Calculated properties

Q: What does r²SCAN+rVV10 give for SiO<sub>2</sub>(101)-supported Ni_5 (α-cristobalite phase, 2.4 –OSiMe3 and 2.4 –OH per nm² of surface) (adsorbed without reacting with the surface) (remark: this method missed its lab check; may include a change of the surface itself; an atom lies within the surface; rests on an intact structure that is metastable against reacting with the surface; the flat form isn't level)?
A: The energy of the non-flat (heaped or upright) geometry referenced to the flat-lying geometry is -1.23 eV.

Q: What does r2SCAN give for a Zn atom (bonded to 4 O; 3.29 Å from the defect) at an O vacancy with one H 3.8 Å away (charge -1; as H on metal; the missing O was bonded to 1 In, 1 Ga and 2 Zn; the metals nearest to the vacant site are Zn at 1.6 Å, In at 1.6 Å, Zn at 2.1 Å, Zn at 2.4 Å and Ga at 2.9 Å) in amorphous oxide with a metal composition of In:Ga:Zn = 1:1:4 (remark: not checked against measurements; a learned potential made the glass; it may ionize in a larger cell; metals trap two of the electrons, and in HSE06 such forms are almost never as stable as charge +1; without the cell's charged background, about 0.2 eV higher per unit of positive charge; with the core hole its sign may differ)?
A: The initial-state ΔBE(Zn 1s) vs. the Zn mean in the defect-free film is -0.36 eV and the initial-state Zn 1s core-level shift (CLS) from the same atom's binding energy in the pristine structure is -0.04 eV.

Task: estimate the ωB97M-V/SMD//B3LYP-D4 result for Si(CH<sub>3</sub>)(OH)<sub>2</sub>-NHSiH<sub>3</sub> + NH<sub>4</sub>⁺/F⁻ (aqueous Si–N cleavage, SiCN cluster model) (associative reaction path, 1 M etchant as a preformed complex, 3 added explicit waters) (remark: this method missed its lab check; the change with temperature is unreliable; ωB97M-V's Si-N barriers are far below those from measured etch rates).
Answer: Gibbs free energy barrier at 80 °C (largest rise from the reactants or any preceding minimum) 71.3 kJ mol⁻¹ and per-bond log10 TST rate (rate in s⁻¹) for 1 M preassociated etchant at T = 80 °C 2.3

Task: estimate the HSE06 on r²SCAN geometries result for an O atom (bonded to 2 In, 1 Ga and 1 Zn; 3.01 Å from the defect) at an O vacancy (charge 0; the missing O was bonded to 2 In and 1 Zn; nearest metals In at 2.0 Å, Zn at 2.3 Å, In at 2.6 Å, Zn at 2.6 Å and In at 3.0 Å) in amorphous oxide with a metal composition of In:Ga:Zn = 2:1:3 (remark: such values missed their lab check; a learned potential made the glass; it may ionize in a larger cell).
Answer: ¹⁷O C_Q 2.45 MHz